Simulation summary

Task: estimate the r2SCAN+rVV10//PBE0-D3(BJ) result for the gas-phase reaction CHF3 → CF3 + H (remark: not checked against measurements).
Answer: reaction enthalpy at 298 K 419.5 kJ/mol

Q: What does rev-vdW-DF2 give for Ir(cod)Cp adsorbed on Ir(211) (cod: 1,5-cyclooctadiene)?
A: The shortest bond from adsorbate Ir to surface Ir is 2.87 Å, the shortest bond from adsorbate C to surface Ir is 2.13 Å, the longest Ir-C bond length within the adsorbate is 2.44 Å and the longest C-C bond length within the adsorbate is 1.54 Å.

Task: estimate the r2SCAN result for an H atom (neighbours In at 1.99 Å (which has 4 O), In at 2.21 Å (5 O), In at 2.36 Å (5 O); nearest O at 2.69 and 2.73 Å) at an O vacancy holding two H (charge +2; as one H on metal and a hydroxyl; the missing O was bonded to 4 In; nearest metals In at 2.1 Å, In at 2.2 Å, In at 2.3 Å, In at 2.3 Å and In at 3.4 Å) in amorphous In-Ga-Zn oxide (In:Ga:Zn = 10:1:1) (remark: such values missed their lab check, which had only other elements; a learned potential made the glass).
Answer: quadrupole coupling C_Q of ²H 0.021 MHz and field-gradient asymmetry η 0.73

Task: estimate the optB88-vdW//rev-vdW-DF2 result for the reaction AlI* + H* → Al* + HI* on Cu(111) (remark: this method puts whole depositions too far uphill).
Answer: reaction energy (each species adsorbed separately) 1.80 eV

Q: What does HSE06 ΔSCF on r2SCAN geometries give for an O atom (neighbours Ga at 1.84 Å (which has 4 O), Ga at 1.87 Å (4 O), Zn at 2.01 Å (5 O)) in amorphous In-Ga-Zn oxide (In:Ga:Zn = 1:3:6) (defect-free, quenched sample 1) (remark: not checked against measurements; a learned potential made the glass)?
A: The core-level O 1s binding-energy shift (relative to its element's mean in the defect-free film) is 0.30 eV.

Task: estimate the ωB97X-D3(BJ) result for gaseous WClBr⁺ (quartet, cation of: bromochlorotungsten).
Answer: zero-point energy 0.054 eV

Q: What does LAK ΔSCF on r2SCAN geometries give for a Zn atom (neighbours O at 1.88, 1.97, 1.98 and 2.05 Å; nearest metal Zn at 2.78 Å) in amorphous InGaZnO_x (In/Ga/Zn molar ratio 3/1/2) (undefected host, quenched structure no. 2) (remark: not checked against measurements; a learned potential made the glass)?
A: The core-level Zn 2p binding-energy shift (relative to its element's mean in the defect-free film) is -0.06 eV.

Q: What does r2SCAN-D4//ωB97X-D3(BJ) give for gas-phase Ru(CO)$_2$(PF$_3$) fragmentation yielding Ru(CO)$_2$ and PF$_3$ (remark: not checked against measurements)?
A: The bond dissociation energy at 0 K is 1.74 eV.

Q: What does HSE06 on r2SCAN geometries give for an O atom (bonded to 3 Ga at 1.88 to 1.95 Å) (the higher in coupling of 2 such) in non-crystalline In-Ga oxide of metal composition In:Ga = 1:5 (undefected host, quenched structure no. 2) (remark: such values missed their lab check; a learned potential made the glass)?
A: The quadrupole coupling C_Q of ¹⁷O is 4.74 MHz.

Task: estimate the rev-vdW-DF2 result for SiH on Ru(0001) with 11.8 preadsorbed F atoms per nm² (surface cell area 1.02 nm²) (remark: an adsorbed state may be short-lived).
Answer: net Bader charge on the adsorbate 0.94 e, work function change on adsorption -0.33 eV and highest harmonic wavenumber of the adsorbate 2177 cm-1

Task: estimate the detailed balance with unit sticking on RPBE//rev-vdW-DF2 result for adsorbed TaI$_5$ on Al-terminated Al$_3$Ta(110) (remark: the same calculation in rev-vdW-DF2 missed its lab check on binding energies; some starts fell apart, so it may be short-lived).
Answer: log10 of the desorption rate constant in s⁻¹ (200 °C) 6.9, log10 of the desorption rate constant in s⁻¹ (300 °C) 8.7 and log10 of the desorption rate constant in s⁻¹ (400 °C) 10.0

Q: What does PBEsol ΔSCF on r2SCAN+rVV10 geometries give for a C atom (in C6H14NSi; bonded to 2 H, N and C; one of 2 alike) of the adsorbed product of the step O-H* + SiMe3(NC4H8) → O-SiMe2(NC4H8)* + CH4 on α-cristobalite SiO$_2$(101) surface with 4.9 single silanol groups per nm² (θ = 0.61 nm⁻²) (remark: its lab check passed, but had no case like this; the product may have lower forms)?
A: The core-level C 1s binding energy (from the vacuum level of the adsorbate-free surface, calibrated to one measured line) is 291.09 eV.